First-principles data

HSE06 gives GdAg₂InO₄ (P-3m1) a calculated E_g of 1.99 eV. r²SCAN gives Na₃BeAlSi₂O₈ (P2₁2₁2) an average Bader volume per Na atom of 8.5 Å3, an average Bader volume per Be atom of 1.4 Å3, an average Bader volume per Al atom of 3.5 Å3, an average Bader volume per Si atom of 2.8 Å3 and an average Bader volume per O atom of 17.7 Å3. r²SCAN gives SrAu₂Sn₂ (I4/mmm) an E_f of -0.54 eV/atom. r²SCAN gives Ba₂PbAmO₆ (P-1) a site-projected magnetic moment of Am of 4.55 μB.